Relaxed structures from a DFT study of a Si dangling bond (backed by three Si) near the interface of Al2O3 on Si(001)

They can include metastable forms and reference structures, such as a clean host or a free molecule. Learned potentials proposed many of the starting structures, and made any amorphous part.

A reaction's end (Al54ClH5O94Si104), relaxed in HSE06:
258
Lattice="10.8885 0 0 0 10.8885 0 0.0498 0.3116 31.9149" pbc="T T T"
O 1.396 4.251 0.084
O 9.913 1.856 0.17
O 4.055 7.036 0.176
Si 6.056 10.386 0.419
Si 8.411 2.619 0.602
Si 0.183 5.291 0.557
Si 5.147 5.884 0.553
Si 2.526 3.211 0.731
Si 3.013 8.181 0.685
Si 7.851 8.734 0.679
Si 10.79 0.557 0.849
Si 6.884 1.317 1.809
Si 1.359 6.95 1.841
Si 6.819 6.991 1.88
Si 4.291 9.689 1.908
Si 9.54 4.206 1.958
Si 4.116 4.332 1.995
Si 9.528 9.77 1.96
Si 1.482 1.636 2.123
Si 5.534 2.823 3.147
Si 8.202 5.633 3.232
Si 0.049 8.343 3.213
Si 2.896 0.164 3.264
Si 2.714 5.657 3.326
Si 5.512 8.309 3.345
Si 8.19 0.168 3.384
Si 10.892 2.922 3.411
Si 4.194 1.547 4.631
Si 6.854 4.219 4.561
Si 9.571 6.994 4.606
Si 1.448 9.692 4.574
Si 9.558 1.529 4.72
Si 1.396 4.289 4.704
Si 4.108 6.981 4.671
Si 6.859 9.661 4.713
Si 0.082 0.145 5.973
Si 5.506 0.176 6.027
Si 2.787 2.886 5.985
Si 8.191 2.914 6.013
Si 5.491 5.577 5.95
Si 0.031 5.654 6.018
Si 8.236 8.313 6.028
Si 2.764 8.353 6.002
Si 1.421 1.515 7.344
Si 4.141 4.247 7.338
Si 6.848 6.936 7.342
Si 9.611 9.693 7.35
Si 6.861 1.539 7.386
Si 9.566 4.269 7.362
Si 1.412 6.998 7.373
Si 4.123 9.701 7.366
Si 2.76 0.157 8.723
Si 8.251 0.167 8.709
Si 0.043 2.879 8.696
Si 5.483 2.906 8.714
Si 2.788 5.609 8.696
Si 8.211 5.611 8.726
Si 5.493 8.319 8.697
Si 0.058 8.354 8.726
Si 4.126 1.529 10.046
Si 1.413 4.246 10.038
Si 6.879 9.681 10.044
Si 9.585 1.525 10.101
Si 6.855 4.247 10.079
Si 4.146 6.956 10.078
Si 9.573 7.001 10.059
Si 1.4 9.697 10.107
Si 5.531 0.192 11.364
Si 2.749 2.863 11.394
Si 8.185 2.874 11.445
Si 0.052 5.63 11.37
Si 5.543 5.628 11.45
Si 2.768 8.309 11.426
Si 8.219 8.336 11.446
Si 0.039 0.158 11.487
Si 4.167 4.192 12.696
Si 9.549 4.307 12.707
Si 4.193 9.701 12.672
Si 1.412 1.535 12.82
Si 6.837 1.497 12.835
Si 1.387 6.946 12.783
Si 6.911 6.979 12.859
Si 9.529 9.696 12.855
Si 2.826 5.532 14.008
Si 10.845 2.956 14.058
Si 5.532 8.433 14.101
Si 2.867 11.004 14.06
Si 5.455 2.876 14.162
Si 8.283 5.585 14.226
Si 10.883 8.286 14.165
Si 8.156 0.16 14.27
Si 4.156 6.98 15.26
Si 1.443 4.204 15.36
Si 1.449 9.68 15.358
Si 9.502 1.668 15.515
Si 6.839 4.207 15.527
Si 4.107 1.488 15.553
Si 9.603 6.954 15.683
Si 6.774 9.695 15.707
Si 0.473 0.617 16.389
Si 2.16 2.296 16.556
Si 5.7 5.913 16.639
Si 2.674 8.141 16.613
Si 0.518 5.813 16.758
Si 7.957 2.735 17.034
Si 7.977 8.114 17.019
Si 5.604 0.443 17.077
O 1.57 7.025 17.143
O 6.854 6.926 17.269
O 6.973 1.39 17.494
H 0.164 0.325 17.818
H 4.925 5.359 17.765
O 3.587 8.715 17.799
O 2.175 2.361 18.217
O 0.434 5.047 18.204
O 8.515 8.765 18.387
O 8.282 3.351 18.464
O 5.204 0.38 18.71
Al 1.065 3.627 19.243
Al 1.604 0.853 19.275
O 1.472 10.033 19.285
Al 7.024 0.892 19.397
Al 3.722 8.263 19.456
O 8.779 0.606 19.596
O 2.499 4.671 19.591
O 5.419 7.604 19.62
O 0.34 2.054 19.673
O 5.405 4.696 19.822
Al 1.156 6.045 19.752
O 7.907 5.61 19.853
Al 8.636 9.636 19.929
O 2.236 7.475 19.996
Al 7.627 3.774 20.135
Al 6.247 6.146 20.054
O 10.681 7.197 20.088
O 6.577 2.295 20.305
O 6.9 10.169 20.306
Al 4.448 0.215 20.391
Al 0.843 8.777 20.352
O 2.904 1.057 20.474
Al 9.828 1.601 20.617
Al 3.898 4.422 20.578
O 0.287 4.67 20.577
Al 9.107 6.633 20.692
O 4.281 9.411 20.679
O 10.154 9.611 20.806
Al 6.016 8.722 20.961
O 9.06 3.129 21.143
O 8.058 8.102 21.075
O 4.138 3.027 21.62
O 6.104 6.587 21.8
O 5.224 0.731 21.907
O 10.612 0.919 22.025
Al 2.829 1.887 22.04
O 3.401 5.481 22.01
Al 5.851 2.497 22.061
O 6.929 4.046 22.05
Al 10.425 4.448 22.136
O 1.359 9.183 22.112
O 9.079 5.692 22.215
O 1.546 3.093 22.375
Al 10.627 10.024 22.514
O 6.204 9.132 22.729
Al 4.65 6.443 22.764
O 7.361 1.667 22.904
Al 8.197 8.432 22.88
Al 6.658 10.928 22.892
Al 8.327 3.115 22.955
Al 2.168 4.627 22.98
O 0.712 5.592 23.067
Al 7.213 5.561 23.092
O 3.978 7.949 23.244
O 9.984 8.291 23.18
O 8.344 10.212 23.202
O 2.182 0.845 23.283
O 10.074 3.165 23.408
Al 2.426 8.754 23.398
Al 0.439 1.811 23.467
Al 10.91 6.995 23.948
O 7.639 7.133 23.942
O 5.283 2.725 23.963
O 5.482 5.546 23.999
O 10.722 10.804 24.233
O 7.981 4.354 24.295
Al 4.976 9.169 24.261
O 2.983 4.136 24.441
O 5.724 10.823 24.482
O 1.472 7.834 24.581
Al 4.742 4.187 24.729
O 3.214 9.739 24.702
Al 9.097 10.481 24.8
Al 2.154 0.439 25.039
Al 5.062 1.415 25.08
O 1.055 2.052 25.214
O 10.261 6.211 25.383
Al 8.878 5.098 25.578
Al 7.358 7.662 25.623
O 5.677 8.271 25.64
O 8.468 9.05 25.638
O 3.431 1.562 25.674
Al 2.302 3.142 25.843
O 8.498 0.593 26.144
Al 2.042 8.439 26.186
O 7.7 6.094 26.425
O 1.478 10.216 26.391
O 4.471 4.313 26.507
O 5.823 2.024 26.562
O 1.83 4.896 26.574
O 9.877 4.289 26.809
O 3.467 7.386 26.758
Al 0.277 5.741 26.939
Al 7.317 1.384 27.138
Al 3.38 5.659 27.091
O 0.854 7.548 27.253
Al 8.146 9.775 27.287
Al 5.165 8.065 27.416
Al 0.361 10.894 27.587
Al 4.681 2.822 27.714
O 2.697 2.859 27.72
O 7.238 8.269 27.666
O 9.926 9.707 27.759
Al 9.699 2.963 27.907
O 10.788 1.629 27.967
O 7.971 2.677 28.077
O 6.892 10.861 28.063
Al 7.589 6.566 28.153
O 5.648 6.496 28.268
Al 10.542 8.165 28.357
O 4.614 9.352 28.385
O 9.441 6.858 28.496
O 0.528 5.234 28.715
O 4.302 1.289 28.77
Al 2.555 1.485 28.9
Al 1.873 4.131 28.869
O 3.323 5.196 28.867
O 1.636 10.851 28.932
O 5.63 3.698 28.987
Al 5.373 10.712 29.071
O 7.958 5.218 29.282
Al 5.023 5.329 29.427
Al 7.358 3.589 29.522
O 9.869 3.475 29.619
Al 9.808 5.355 29.591
O 1.535 2.633 29.867
O 0.11 8.741 30.007
Cl 8.976 0.497 30.069
Al 10.691 1.991 30.242
Al 1.292 10.003 30.44
H 10.155 8.733 30.534
O 5.701 10.857 30.785
O 5.538 5.537 31.044
O 7.63 3.244 31.19
O 10.23 6.012 31.175
O 8.621 8.379 31.212
O 0.637 0.516 31.286
H 8.897 7.456 31.346
O 2.532 9.29 31.311
H 3.317 2.863 31.541

A reaction's end (Al54ClH3O93Si104), relaxed in HSE06:
255
Lattice="10.8885 0 0 0 10.8885 0 0.0498 0.3116 31.9149" pbc="T T T"
O 1.418 4.217 0.101
O 4 7.1 0.142
Si 0.214 5.284 0.542
Si 5.07 5.925 0.539
Si 5.938 10.469 0.538
Si 8.36 2.584 0.552
Si 10.678 0.458 0.676
Si 2.534 3.172 0.74
Si 3.002 8.252 0.746
Si 7.65 8.805 0.767
Si 1.351 6.954 1.83
Si 6.844 1.362 1.857
Si 9.533 4.173 1.892
Si 6.754 6.964 1.888
Si 9.483 9.717 1.908
Si 1.395 1.547 1.997
Si 4.084 4.344 1.999
Si 4.263 9.685 2.031
Si 5.495 2.853 3.173
Si 8.178 5.592 3.19
Si 0.01 8.316 3.193
Si 2.805 0.16 3.268
Si 10.862 2.866 3.343
Si 2.685 5.662 3.329
Si 8.178 0.152 3.363
Si 5.504 8.284 3.404
Si 4.134 1.547 4.615
Si 6.833 4.222 4.571
Si 9.533 6.964 4.58
Si 1.389 9.674 4.577
Si 9.539 1.51 4.703
Si 1.36 4.252 4.66
Si 4.075 6.963 4.697
Si 6.859 9.653 4.723
Si 0.047 0.133 5.98
Si 5.469 0.169 6.004
Si 2.751 2.883 5.981
Si 8.171 2.897 6.001
Si 5.47 5.57 5.966
Si 10.89 5.621 5.986
Si 2.724 8.342 6.004
Si 8.225 8.293 6.027
Si 1.395 1.505 7.343
Si 4.114 4.233 7.338
Si 6.828 6.93 7.348
Si 6.83 1.526 7.371
Si 9.543 4.252 7.353
Si 1.377 6.97 7.358
Si 4.096 9.691 7.356
Si 9.588 9.675 7.355
Si 2.74 0.148 8.719
Si 8.22 0.152 8.701
Si 0.02 2.869 8.694
Si 5.461 2.892 8.71
Si 2.763 5.598 8.692
Si 8.193 5.598 8.723
Si 0.04 8.333 8.723
Si 5.469 8.314 8.695
Si 4.108 1.516 10.045
Si 1.392 4.234 10.037
Si 6.856 9.672 10.045
Si 9.561 1.511 10.094
Si 6.836 4.234 10.075
Si 4.124 6.946 10.073
Si 9.554 6.987 10.059
Si 1.384 9.681 10.101
Si 5.513 0.183 11.367
Si 2.734 2.853 11.392
Si 8.168 2.863 11.442
Si 0.036 5.619 11.371
Si 5.526 5.619 11.445
Si 2.753 8.299 11.425
Si 8.202 8.326 11.443
Si 0.021 0.146 11.48
Si 4.154 4.182 12.694
Si 9.534 4.295 12.707
Si 4.178 9.691 12.673
Si 1.397 1.523 12.815
Si 6.823 1.488 12.837
Si 1.374 6.936 12.784
Si 6.897 6.969 12.857
Si 9.515 9.685 12.853
Si 2.816 5.523 14.007
Si 10.835 2.946 14.056
Si 5.523 8.426 14.101
Si 2.854 10.997 14.06
Si 5.444 2.869 14.163
Si 8.272 5.576 14.225
Si 10.873 8.279 14.165
Si 8.146 0.151 14.271
Si 4.149 6.971 15.259
Si 1.435 4.194 15.359
Si 1.439 9.674 15.361
Si 9.495 1.659 15.515
Si 6.829 4.198 15.529
Si 4.101 1.477 15.554
Si 9.596 6.944 15.683
Si 6.767 9.687 15.71
Si 0.464 0.61 16.397
Si 2.155 2.287 16.558
Si 5.694 5.907 16.64
Si 2.672 8.136 16.612
Si 0.517 5.807 16.758
Si 7.955 2.73 17.035
Si 7.974 8.106 17.021
Si 5.601 0.437 17.085
O 1.566 7.022 17.143
O 6.852 6.915 17.273
O 6.973 1.384 17.498
H 0.155 0.321 17.826
H 4.914 5.358 17.765
O 3.593 8.709 17.793
O 2.185 2.357 18.219
O 0.445 5.043 18.205
O 8.52 8.759 18.386
O 8.286 3.35 18.462
O 5.205 0.378 18.718
Al 1.074 3.626 19.246
Al 1.619 0.855 19.281
O 1.494 10.035 19.279
Al 7.035 0.889 19.401
Al 3.739 8.264 19.451
O 8.791 0.607 19.598
O 2.511 4.668 19.597
O 5.437 7.609 19.61
O 0.353 2.052 19.679
O 5.42 4.701 19.823
Al 1.17 6.045 19.751
O 7.927 5.612 19.856
Al 8.653 9.633 19.927
Al 6.266 6.152 20.044
O 2.253 7.475 19.993
Al 7.642 3.775 20.138
O 10.699 7.201 20.09
O 6.589 2.296 20.305
Al 0.863 8.78 20.349
O 6.916 10.165 20.305
Al 4.455 0.211 20.402
O 2.911 1.055 20.491
Al 9.841 1.598 20.623
Al 3.914 4.424 20.579
O 0.293 4.672 20.574
Al 9.129 6.631 20.699
O 4.296 9.406 20.683
O 10.175 9.62 20.802
Al 6.034 8.717 20.963
O 9.077 3.127 21.148
O 8.087 8.106 21.079
O 4.15 3.03 21.627
O 6.126 6.608 21.79
O 5.241 0.731 21.912
O 10.627 0.923 22.032
O 6.944 4.052 22.046
O 3.424 5.49 22.009
Al 2.834 1.896 22.051
Al 5.867 2.497 22.057
Al 10.45 4.439 22.141
O 1.386 9.2 22.105
O 9.098 5.688 22.223
O 1.553 3.106 22.382
Al 10.654 10.028 22.511
O 6.231 9.137 22.727
Al 4.673 6.461 22.753
O 7.378 1.667 22.897
Al 8.221 8.44 22.884
Al 6.681 10.928 22.899
Al 8.342 3.116 22.954
Al 2.19 4.637 22.978
O 0.735 5.597 23.052
Al 7.24 5.571 23.094
O 4 7.963 23.247
O 10.01 8.296 23.177
O 8.365 10.213 23.241
O 2.189 0.873 23.313
O 10.088 3.161 23.422
Al 2.442 8.761 23.396
Al 0.449 1.8 23.494
Al 10.921 6.986 23.946
O 5.309 2.73 23.963
O 5.505 5.562 23.984
O 7.669 7.145 23.953
O 10.763 10.817 24.235
O 7.981 4.345 24.293
Al 4.998 9.172 24.267
O 3.005 4.146 24.441
O 5.744 10.824 24.484
O 1.487 7.831 24.562
Al 4.771 4.2 24.705
O 3.215 9.742 24.714
Al 9.149 10.477 24.827
Al 2.163 0.435 25.07
Al 5.099 1.419 25.081
O 1.068 2.049 25.277
O 10.282 6.143 25.355
Al 8.894 5.057 25.583
Al 7.418 7.677 25.646
O 5.727 8.29 25.635
O 3.466 1.562 25.667
O 8.578 9.04 25.681
Al 2.352 3.135 25.842
O 8.559 0.588 26.184
Al 2.037 8.435 26.18
O 7.736 6.084 26.427
O 1.471 10.219 26.433
O 4.525 4.338 26.48
O 5.892 2.003 26.562
O 1.869 4.872 26.611
O 3.502 7.427 26.746
O 9.887 4.212 26.804
Al 0.284 5.747 26.931
Al 3.427 5.697 27.056
Al 7.368 1.355 27.183
O 0.844 7.512 27.164
Al 8.254 9.751 27.345
Al 5.219 8.107 27.413
O 7.282 8.273 27.63
O 2.796 2.86 27.712
Al 4.764 2.862 27.685
Al 0.443 10.851 27.74
O 9.969 9.714 27.924
Al 9.69 2.968 27.983
O 7.981 2.638 28.17
Al 7.647 6.58 28.152
O 7.077 10.875 28.221
O 10.643 1.515 28.319
O 5.69 6.541 28.26
O 4.727 9.411 28.393
O 9.498 6.844 28.452
Al 10.674 8.126 28.45
O 0.537 5.213 28.686
O 4.472 1.346 28.792
Al 1.939 4.189 28.777
O 3.354 5.267 28.828
Al 2.744 1.54 28.95
O 1.821 10.951 28.943
O 5.639 3.781 28.957
Al 5.49 10.736 29.145
O 7.994 5.228 29.287
Al 5.031 5.402 29.413
Al 7.324 3.638 29.526
Al 9.844 5.4 29.606
O 9.913 3.498 29.673
O 0.607 8.592 29.838
O 1.675 2.711 29.852
Al 10.89 2.08 30.152
Al 1.406 9.951 30.377
Cl 8.162 8.628 30.707
O 5.689 10.919 30.875
O 0.398 0.451 31.035
O 5.498 5.572 31.045
O 7.54 3.175 31.157
O 10.307 5.993 31.164
O 2.577 9.621 31.549
H 3.378 2.84 31.574
O 9.777 1.998 31.898
